Calculated properties

PBEsol gives Hf$_{4}$IrAu in P4/mmm, #123 (+3% uniaxial strain along [001], other dimensions held) a calculated band gap of 0.00 eV.
HISS gives Cr$_{2}$InGaO$_{8}$ in Imm2, #44 (on the lattice of Mo2InGaO8) (remark: doubtful: the cell isn't fully relaxed) a calculated band gap of 1.41 eV.
HSE06 predicts that ordered HgS$_{0.25}$Se$_{0.75}$ in R3m, #160 (on the lattice of Cd4SSe3) has a calculated band gap of 0.00 eV.
BLYP predicts that Cs$_{2}$Rb$_{3}$LiF$_{6}$ in C2, #5 has a calculated band gap of 4.99 eV.
HSE06 predicts that LiSrZnF$_{6}$ in P312, #149 (+1.5% biaxial strain in the (0001) plane, other dimensions held) has a calculated band gap of 0.00 eV.
HSE06 predicts that ordered Ge$_{0.25}$Si$_{0.75}$ in Cmcm, #63 (-2.25% biaxial strain in the (001) plane) has a calculated band gap of 0.76 eV.
HSEsol predicts that TiCu$_{4}$Al in F-43m, #216 has a calculated band gap of 0.00 eV.
evGW0@r²SCAN gives ordered Cd$_{0.25}$Zn$_{0.75}$Te in R3m, #160 a calculated band gap of 2.28 eV.
PBEsol gives SrTiO3 in R-3 (+1.5% biaxial strain in the (10-10) plane) a calculated band gap of 3.63 eV. In the lab, unstrained SrTiO3 (Pm-3m) shows a band gap of 3.2 eV (298 K).
HISS gives TiWO$_{5}$ in Amm2, #38 (remark: doubtful) a calculated band gap of 1.37 eV.
HSE06 predicts that AlB$_{3}$P$_{4}$ in Cm, #8 (-0.8% biaxial strain in the (010) plane) has a calculated band gap of 1.32 eV.
HSE06 gives Ga$_{2}$PN in P4/mmm, #123 (+1.2% biaxial strain in the (001) plane) a calculated band gap of 0.00 eV.
HSE06 predicts that LuNbO$_{4}$ in C2/c, #15 (on the lattice of BiNbO4) has a calculated band gap of 5.14 eV.
HSE06 predicts that SrRh$_{2}$B$_{2}$N in I4/mmm, #139 (at 2.5 GPa) has a calculated band gap of 0.00 eV.
PBEsol predicts that Ti$_{4}$PN$_{2}$S in P-6m2, #187 has a calculated band gap of 0.00 eV.
sX-LDA predicts that ZnPb$_{3}$S$_{3}$Se in R3m, #160 has a calculated band gap of 0.34 eV.